Calculated properties

intermetallic Ba2CuAu4Ga3 (P-4m2, No. 115) | r²SCAN | reflectance (450 nm) 59 % | reflectance (550 nm) 64 % | reflectance (633 nm) 64 % | reflectance (650 nm) 63 %
yttrium zinc silicide Y2Zn3Si (Pmc2_1, No. 26) | r²SCAN | reflectance (450 nm) 44 % | reflectance (550 nm) 54 % | reflectance (633 nm) 54 % | reflectance (650 nm) 53 %
intermetallic LaPdBi2 (I4/mmm, No. 139) | r2SCAN+rVV10 | reflectance (450 nm) 46 % | reflectance (550 nm) 50 % | reflectance (633 nm) 54 % | reflectance (650 nm) 54 %
YPd2 (Cmcm) | r²SCAN | reflectance (450 nm) 44 % | reflectance (550 nm) 47 % | reflectance (633 nm) 44 % | reflectance (650 nm) 44 %
intermetallic CeRuIn (C2/m, No. 12) | r²SCAN | reflectance (450 nm) 45 % | reflectance (550 nm) 48 % | reflectance (633 nm) 49 % | reflectance (650 nm) 49 %
intermetallic LuV2Al20 (Fd-3m, No. 227) | r²SCAN | reflectance (450 nm) 65 % | reflectance (550 nm) 67 % | reflectance (633 nm) 69 % | reflectance (650 nm) 69 %
intermetallic In4GaSn2 (R-3m, No. 166) | r²SCAN | reflectance (450 nm) 80 % | reflectance (550 nm) 75 % | reflectance (633 nm) 80 % | reflectance (650 nm) 81 %
intermetallic Hf3Pd12Cu (P4/mmm, No. 123) | r²SCAN | reflectance (450 nm) 62 % | reflectance (550 nm) 59 % | reflectance (633 nm) 54 % | reflectance (650 nm) 53 %
intermetallic Sc4Ir3Pt (P4/mmm, No. 123) | r²SCAN | reflectance (450 nm) 30 % | reflectance (550 nm) 51 % | reflectance (633 nm) 65 % | reflectance (650 nm) 67 %
Ba2NiRhGa6 (R-3m) | r²SCAN | reflectance (450 nm) 56 % | reflectance (550 nm) 56 % | reflectance (633 nm) 58 % | reflectance (650 nm) 57 %
yttrium palladium germanide Y4Pd3Ge (Pmm2, No. 25) | r²SCAN | reflectance (450 nm) 44 % | reflectance (550 nm) 50 % | reflectance (633 nm) 53 % | reflectance (650 nm) 54 %
WMo4Si3 (I4/mcm) | r²SCAN | reflectance (450 nm) 57 % | reflectance (550 nm) 51 % | reflectance (633 nm) 53 % | reflectance (650 nm) 55 %
Mn3GeN (I4/mcm) | r²SCAN | reflectance (450 nm) 47 % | reflectance (550 nm) 50 % | reflectance (633 nm) 52 % | reflectance (650 nm) 53 %
palladium rhodium silicide Pd2RhSi (Fmmm, No. 69) | r²SCAN | reflectance (450 nm) 58 % | reflectance (550 nm) 59 % | reflectance (633 nm) 60 % | reflectance (650 nm) 60 %
intermetallic CaPt4Zn4 (P4_2/nmc, No. 137) | r²SCAN | reflectance (450 nm) 51 % | reflectance (550 nm) 54 % | reflectance (633 nm) 54 % | reflectance (650 nm) 55 %
intermetallic HoMn2 (Fd-3m, No. 227) | r²SCAN | reflectance (450 nm) 48 % | reflectance (550 nm) 49 % | reflectance (633 nm) 53 % | reflectance (650 nm) 54 %